[transition-state theory on rev-vdW-DF2//r²SCAN+rVV10] clean (110) facet of W, reaction Hf(NMe2)4 → C8H23HfN4* + H* (by C-H scission; Hf(NMe2)4 = tetrakis(dimethylamido)hafnium) at a full inhibitor layer of isopropanol (bound by iPrOH → C3H7O* + ½ H2; 4.0 per nm²), 1.48 nm² cell, gas at 10 Pa (remark: not checked against measurements; assumes that the H is carried off; other bonds change too; with estimated vibrations): log10(r_net / s⁻¹) per site at 150 °C, competing reactions neglected = -17.2, log10(r_net / s⁻¹) per site at 250 °C, competing reactions neglected = -15.3, log10(r_net / s⁻¹) per site at 350 °C, competing reactions neglected = -13.9
[transition-state theory on rev-vdW-DF2//r²SCAN+rVV10] a-SiO₂ (4.1 OH/nm²), reaction O-H* + Ru(C6H6)(chd) → O-Ru(C6H6)(chd·H)* (Ru(C6H6)(chd) = (benzene)(1,3-cyclohexadiene)ruthenium) at a full inhibitor layer of bis(dimethylamino)dimethylsilane (bound by SiMe2(NMe2)2 + H* → SiC4H12N* + C2H7N; 2.1 per nm²), 1.45 nm² cell, gas at 10 Pa (remark: not checked against measurements; one patch of a glass that a learned potential made; the product can fall back, so it assumes a further step that takes 1 s; the slab has a lower form; with estimated vibrations): log10(r_net / s⁻¹) per site at 150 °C, competing reactions neglected = -26.3, log10(r_net / s⁻¹) per site at 250 °C, competing reactions neglected = -24.2, log10(r_net / s⁻¹) per site at 350 °C, competing reactions neglected = -22.7
[transition-state theory on HSE06-D3(BJ)//r²SCAN+rVV10] amorphous HfO2 with 6.7 OH per nm², reaction Hf(NMe2)4 → HfC8H24N4(H)* (in which the surface's O-H bond parts, with what it took from the surface in brackets; Hf(NMe2)4 = tetrakis(dimethylamido)hafnium) at a full inhibitor layer of iodoethane (bound by EtI → C2H5* + I*; 1.7 per nm²), 1.19 nm² cell, gas at 10 Pa (remark: not checked against measurements; crowded by its periodic images; from a constrained structure, not a true saddle; one patch of a glass that a learned potential made; other bonds change too; the product can fall back, so it assumes a further step that takes 1 s; with estimated vibrations): log10(r_net / s⁻¹) per site at 150 °C, competing reactions neglected = 2.3, log10(r_net / s⁻¹) per site at 250 °C, competing reactions neglected = -2.1, log10(r_net / s⁻¹) per site at 350 °C, competing reactions neglected = -5.1
[transition-state theory on r²SCAN+rVV10] a-Al₂O₃ (7.2 OH/nm²), reaction PH3 → PH2* + H* (with the H going to the surface's O), 1.11 nm² cell, gas at 10 Pa (remark: this method missed its lab check on sticking probabilities; includes a surface proton's move; one patch of a glass that a learned potential made; other bonds change too; the product can fall back, so it assumes a further step that takes 1 s; the slab has a lower form): log10(r_net / s⁻¹) per site at 150 °C, competing reactions neglected = -14.0, log10(r_net / s⁻¹) per site at 250 °C, competing reactions neglected = -13.4, log10(r_net / s⁻¹) per site at 350 °C, competing reactions neglected = -13.0, log10(r_net / s⁻¹) per site at 450 °C, competing reactions neglected = -12.6
[transition-state theory on rev-vdW-DF2//r²SCAN+rVV10] a-Si₃N₄ slab terminated by NH₂ (4.3 nm⁻²) and NH (4.3 nm⁻²), reaction iPrOH → OiPr* + H* (by O-H scission, opening one of the surface's Si-N bonds; iPrOH = isopropanol), 1.16 nm² cell, gas at 10 Pa (remark: this method missed its lab check on sticking probabilities; its edge-sharing tetrahedra may be unusually reactive; one patch of a glass that a learned potential made; the product can fall back, so it assumes a further step that takes 1 s; the slab has a lower form): log10(r_net / s⁻¹) per site at 150 °C, competing reactions neglected = -6.5, log10(r_net / s⁻¹) per site at 250 °C, competing reactions neglected = -5.5, log10(r_net / s⁻¹) per site at 350 °C, competing reactions neglected = -5.7, log10(r_net / s⁻¹) per site at 450 °C, competing reactions neglected = -6.7
[transition-state theory on rev-vdW-DF2//r²SCAN+rVV10] bare Ru(0001), reaction MeSH → CH3S* + H* (by C-H scission; MeSH = methanethiol), 1.01 nm² cell, gas at 10 Pa (remark: this method missed its lab check on sticking probabilities; assumes that the H is carried off; with estimated vibrations): log10(r_net / s⁻¹) per site at 150 °C, competing reactions neglected = 4.6, log10(r_net / s⁻¹) per site at 250 °C, competing reactions neglected = 4.5, log10(r_net / s⁻¹) per site at 350 °C, competing reactions neglected = 4.5, log10(r_net / s⁻¹) per site at 450 °C, competing reactions neglected = 4.4
[transition-state theory on rev-vdW-DF2//r²SCAN+rVV10] bare Cu(111), reaction TaCl5 → TaCl4* + Cl*, 0.88 nm² cell, gas at 10 Pa (remark: this method missed its lab check on sticking probabilities; the product can fall back, so it assumes a further step that takes 1 s): log10(r_net / s⁻¹) per site at 150 °C, competing reactions neglected = 1.8, log10(r_net / s⁻¹) per site at 250 °C, competing reactions neglected = -1.0, log10(r_net / s⁻¹) per site at 350 °C, competing reactions neglected = -2.9, log10(r_net / s⁻¹) per site at 450 °C, competing reactions neglected = -4.2
[transition-state theory on r²SCAN+rVV10] clean TiN(100) surface, reaction Ru(tmm)(CO)3 → Ru(tmm)(CO)2* + CO* (Ru(tmm)(CO)3 = tricarbonyl(trimethylenemethane)ruthenium) at a full inhibitor layer of methanethiol (bound by MeSH → CH3S* + ½ H2; 6.2 per nm²), 1.78 nm² cell, gas at 10 Pa (remark: not checked against measurements; from a constrained structure, not a true saddle; the product can fall back, so it assumes a further step that takes 1 s; with estimated vibrations): log10(r_net / s⁻¹) per site at 150 °C, competing reactions neglected = -25.4, log10(r_net / s⁻¹) per site at 250 °C, competing reactions neglected = -23.1, log10(r_net / s⁻¹) per site at 350 °C, competing reactions neglected = -21.6